Simulation summary

Crystal; Space group; System; Method; Remark; Result
BiPb; #123; -3% biaxial strain in the (110) plane, other dimensions held; LDA; -; "electronic DOS in a window of about ±0.2 eV centered on the Fermi energy 0.517 states/eV per atom; mean Fermi velocity ⟨v_F⟩ 11.19 10⁵ m/s"
TiCoNiSi6; P3m1; +3% shear strain between [0001] and [11-20]; PBE; -; "electronic DOS in a window of about ±0.2 eV centered on the Fermi energy 0.261 states/eV per atom; strain energy per atom 3.884 meV/atom; shear stress 2.920 GPa"
CdAl2CGe; P3m1; on the lattice of MgAl2CGe; PBEsol; -; electronic DOS in a window of about ±0.2 eV centered on the Fermi energy 0.219 states/eV per atom
CoNiSiV; #119; at 16 GPa; rev-vdW-DF2; doubtful; electronic DOS in a window of about ±0.2 eV centered on the Fermi energy 0.647 states/eV per atom
C3Nb4V2; #12; -; LAK; -; electronic DOS in a window of about ±0.2 eV centered on the Fermi energy 0.362 states/eV per atom
1T-tungsten(IV) sulfide; -; -; r²SCAN; -; "electronic DOS in a window of about ±0.2 eV centered on the Fermi energy 0.376 states/eV per atom; mean Fermi velocity ⟨v_F⟩ 4.547 10⁵ m/s"
Ag3Cu3SbSn; #25; at 16 GPa; revTPSS; -; electronic DOS in a window of about ±0.2 eV centered on the Fermi energy 0.206 states/eV per atom
CdCu2O4Sn; #164; -; PBEsol; doubtful: the average over energy may be far from the value at the Fermi level itself, and can even change the other way; electronic DOS in a window of about ±0.2 eV centered on the Fermi energy 0.431 states/eV per atom
NiPd2Si6; #139; -; r²SCAN; -; electronic DOS in a window of about ±0.2 eV centered on the Fermi energy 0.293 states/eV per atom
GeNiPdSi; #6; +3% biaxial strain in the (001) plane; r²SCAN; -; electronic DOS in a window of about ±0.2 eV centered on the Fermi energy 0.243 states/eV per atom
ReS2Te2V; #187; -; PBE; -; electronic DOS in a window of about ±0.2 eV centered on the Fermi energy 0.523 states/eV per atom
HfReS3Se; #156; on the lattice of MoReS3Se; vdW-DF-C09; -; electronic DOS in a window of about ±0.2 eV centered on the Fermi energy 0.831 states/eV per atom
PbSi3CGe3; R3m; -; PBE; -; electronic DOS in a window of about ±0.2 eV centered on the Fermi energy 0.270 states/eV per atom
B3CCr3V; #38; -1.6% biaxial strain in the (001) plane; PW91; -; electronic DOS in a window of about ±0.2 eV centered on the Fermi energy 0.641 states/eV per atom
C2HfP2Ta3; #156; -; r2SCAN+rVV10; -; electronic DOS in a window of about ±0.2 eV centered on the Fermi energy 0.588 states/eV per atom
Mo2ReS3Se3; -; atomically thin sheet, +1.5% biaxial strain in its plane; r2SCAN+rVV10; doubtful: the average over energy may be far from the value at the Fermi level itself, and can even change the other way; electronic DOS in a window of about ±0.2 eV centered on the Fermi energy 0.357 states/eV per atom
CMoSiZr; #160; -; r²SCAN; -; "electronic DOS in a window of about ±0.2 eV centered on the Fermi energy 0.299 states/eV per atom; mean Fermi velocity ⟨v_F⟩ 2.994 10⁵ m/s"
InTi; #221; -; PBEsol; -; "electronic DOS in a window of about ±0.2 eV centered on the Fermi energy 1.582 states/eV per atom; mean Fermi velocity ⟨v_F⟩ 2.320 10⁵ m/s; highest spin magnetic moment among all atomic sites 0.000 μ_B"
romarchite (tin(II) oxide); -; -1% biaxial strain in the (001) plane; LDA; -; "electronic DOS in a window of about ±0.2 eV centered on the Fermi energy 0.081 states/eV per atom; strain energy per atom 2.181 meV/atom; mean in-plane normal stress in the tension-positive convention -1.951 GPa"
InTiAs2; P3m1; -; PBEsol; -; "electronic DOS in a window of about ±0.2 eV centered on the Fermi energy 0.760 states/eV per atom; mean Fermi velocity ⟨v_F⟩ 1.858 10⁵ m/s; spin polarization P close to the Fermi level 36.05 %; highest spin magnetic moment among all atomic sites 0.510 μ_B"
C3Si2Ta; #156; -; SCAN; -; electronic DOS in a window of about ±0.2 eV centered on the Fermi energy 0.351 states/eV per atom
AgGe2Lu2; #127; -; PBE; -; electronic DOS in a window of about ±0.2 eV centered on the Fermi energy 0.449 states/eV per atom
HfZrB2; P4/mmm; on the lattice of HfZrC2; LDA; -; "electronic DOS in a window of about ±0.2 eV centered on the Fermi energy 0.508 states/eV per atom; mean Fermi velocity ⟨v_F⟩ 6.949 10⁵ m/s"
Ta2TiVC4; C2/m; -1% uniaxial strain along [010]; PBEsol; -; "electronic DOS in a window of about ±0.2 eV centered on the Fermi energy 0.406 states/eV per atom; strain energy per atom 1.673 meV/atom; tension-positive uniaxial stress -5.178 GPa"